DFT results

Task: estimate the r2SCAN meta-GGA result for the Sb_{Pb} defect (site 4 of 4) in Pb₄Sn₃Se₂Te₅ (No. 8) (substituted fraction x = 1/12).
Answer: ΔE_sub 1.6 eV

Q: What does HSE06 hybrid DFT give for a (110) slab of PdNi₂Al₃ (No. 123) (10.3 Å thick) (remark: doubtful: it includes the strain energy of another functional's geometry)?
A: The surface energy per unit area is 1.6 J m⁻².

Q: What does HSE06 hybrid DFT give for a (101) slab of ScPd₅Zn₄ (No. 123) (9.3 Å thick)?
A: The work function φ is 4.1 eV.

Q: What does HSE06 hybrid DFT give for the Ca_{La} defect (20-fold site) in LaCo₄B (No. 191) (substituted fraction x = 1/6) (remark: doubtful: it includes the strain energy of another functional's geometry)?
A: The ΔE_sub is -2.1 eV.

Task: estimate the HSE06 hybrid DFT result for the (110) surface of LiGaO2 (I-42d) (9.5 Å film).
Answer: theoretical direct band gap 4.391 eV
Measurements on bulk LiGaO2 (Pna21) find a band gap of 5.2 eV.

Task: estimate the r²SCAN+SOC result for VCrB₂ (No. 38).
Answer: average DOS within approximately ±0.4 eV of the Fermi level 0.498 states/eV per atom

Q: What does DFT-LDA give for a (101) slab of CrN (No. 87) (8.5 Å thick)?
A: The work function φ is 4.2 eV.

Task: estimate the PET-OMAD-S (machine-learned potential) result for the Zn_{Sn} defect in TiCoSn (No. 62) (substituted fraction x = 1/8).
Answer: ΔE_sub 0.9 eV

Q: What does MACE-MPA-0 (machine-learned potential) give for SnGe₂Si₂ (No. 12) (remark: without LO-TO splitting)?
A: The ω_max(Γ) is 370 cm-1.

Q: What does r2SCAN meta-GGA give for the Li_{Ge} defect in Cr3Si-type V₃Ge (substituted fraction x = 1/8)?
A: The lattice constant a is 4.737 Å, the average distance from the impurity site to the 12 nearest atoms is 2.681 Å and the volume change per atom is 0.041 %.

Q: What does HSE12s give for a (0001) slab of VIr₃ (No. 194) (8.6 Å thick)?
A: The theoretical E_gap is 0.0 eV.

Q: What does r2SCAN meta-GGA give for Sr₆Ga₉Al₁₃Zn₂ (No. 21) (dopants on mutually distant sites)?
A: The average DOS within approximately ±0.4 eV of the Fermi level is 0.223 states/eV per atom and the pair binding energy (negative = bound) is 0.070 eV.